| Crystal | System | Functional | Remark | Result |
|---|---|---|---|---|
| otherwise H-passivated Ge(110) surface | reaction BH3(g) → BH2* + H* (dissociative adsorption) at two bonded surface atoms (bare Ge and bare Ge), 1.36 nm² surface cell | transition-state theory on HSE06-D3(BJ)//r²SCAN+rVV10 | r2SCAN+rVV10 missed its lab check on barriers | log₁₀ of the first-order rate constant for crossing the barrier from the start of the path, in s⁻¹, at 300 °C 10.2; log₁₀ of the first-order rate constant for crossing the barrier from the start of the path, in s⁻¹, at 400 °C 10.5; log₁₀ of the first-order rate constant for crossing the barrier from the start of the path, in s⁻¹, at 500 °C 10.7 |
| Si(001) 2×1 surface without co-adsorbates | reaction GeH3* → GeH2* + H* (decomposition of an adsorbed fragment; the group's H moves to a surface Si atom that is bonded to its site, and its Ge atom bonds to a surface Si atom that is bonded to its site) at neighbouring atoms of two dimers in one row (Si-GeH3 and Si-H), 2.36 nm² surface cell | transition-state theory on HSE06-D3(BJ)//r²SCAN+rVV10 | r2SCAN+rVV10 missed its lab check on barriers; a state with two lone dangling bonds may have a lower, spin-polarized form; the path was followed in a higher electronic state | lg(k/s⁻¹) at 400 °C 8.8; lg(k/s⁻¹) at 600 °C 9.6; lg(k/s⁻¹) at 800 °C 10.1; lg(k/s⁻¹) at 1000 °C 10.4 |
| β-Si3N4(0001) with 6.0 NH2 and 6.0 NH per nm² | reaction N-H* + Si2Cl6 → N-SiCl3* + SiHCl3 (first ligand exchange; SiCl3 = trichlorosilyl), 1.50 nm² cell | transition-state theory on r²SCAN+rVV10 | this method missed its lab check on barriers; a higher saddle may lie on the way; other bonds change too | base-10 logarithm of the rate constant (s⁻¹) at 100 °C, with the adsorbed state as the initial state -2.1; base-10 logarithm of the rate constant (s⁻¹) at 200 °C, with the adsorbed state as the initial state 1.2; base-10 logarithm of the rate constant (s⁻¹) at 300 °C, with the adsorbed state as the initial state 3.4; base-10 logarithm of the rate constant (s⁻¹) at 400 °C, with the adsorbed state as the initial state 4.9 |
| amorphous SiO2 with 4.1 OH per nm² | reaction O-H* + O-GaEt2* → (O)2GaEt* + C2H6 (later ligand exchange; following O-H* + GaEt3 → O-GaEt2* + C2H6; the grafted Ga is bonded to one O and one OH of the surface), 1.45 nm² cell | transition-state theory on rev-vdW-DF2//r²SCAN+rVV10 | r2SCAN+rVV10 missed its lab check on barriers; one patch of a glass that a learned potential made | lg(k/s⁻¹) at 100 °C 0.1; lg(k/s⁻¹) at 200 °C 2.7; lg(k/s⁻¹) at 300 °C 4.4; lg(k/s⁻¹) at 400 °C 5.6 |
| clean GaN(10-10) surface | reaction Al (adatom) + Ga (top layer) → Al (top layer) + Ga (adatom) (an adatom's exchange into the top layer), 1.32 nm² surface cell | transition-state theory on r²SCAN+rVV10 | not checked against measurements | lg(k/s⁻¹) at 700 °C 7.1; lg(k/s⁻¹) at 900 °C 8.1; lg(k/s⁻¹) at 1100 °C 8.8 |
| otherwise clean Si(001)-2×1, with its top three layers of Ge | reaction Cl* + H* → HCl(g) (recombinative desorption) at neighbouring atoms of two dimers in one row (Ge-Cl and Ge-H), 2.36 nm² surface cell | transition-state theory on HSE06-D3(BJ)//r²SCAN+rVV10 | r2SCAN+rVV10 missed its lab check on barriers; a state with two lone dangling bonds may have a lower, spin-polarized form; the products lie above the transition state | lg(k/s⁻¹) at 400 °C 3.8; lg(k/s⁻¹) at 600 °C 5.9; lg(k/s⁻¹) at 800 °C 7.2; lg(k/s⁻¹) at 1000 °C 8.1 |
| non-crystalline InGaZnO4 with 6.9 surface OH per nm² | reaction O-Ti(OiPr)3* + H2O → O-Ti(OH)(OiPr)2* + iPrOH (co-reactant's ligand exchange; following O-H* + Ti(OiPr)4 → O-Ti(OiPr)3* + iPrOH; the grafted Ti is bonded to one O and one OH of the surface), 1.16 nm² surface cell | transition-state theory on HSE06-D3(BJ)//r²SCAN+rVV10 | r2SCAN+rVV10 missed its lab check on barriers; one patch of a glass that a learned potential made; the products lie above the transition state | base-10 logarithm of the rate constant (s⁻¹) at 400 °C, with the adsorbed state as the initial state 6.1 |
| clean germanium (001) surface with a 2×1 reconstruction | reaction AsH3(g) → AsH2* + H* (dissociative adsorption; AsH2 goes to the Ga atom and H to the Ge atom) at the two atoms of one dimer (bare Ge and bare Ga), 2.56 nm² surface cell | transition-state theory on rev-vdW-DF2//r²SCAN+rVV10 | r2SCAN+rVV10 missed its lab check on barriers; a higher saddle may lie on the way; the adsorbed state is at another site | base-10 logarithm of the rate constant (s⁻¹) at 300 °C, with the adsorbed state as the initial state 7.2; base-10 logarithm of the rate constant (s⁻¹) at 400 °C, with the adsorbed state as the initial state 8.0; base-10 logarithm of the rate constant (s⁻¹) at 500 °C, with the adsorbed state as the initial state 8.6 |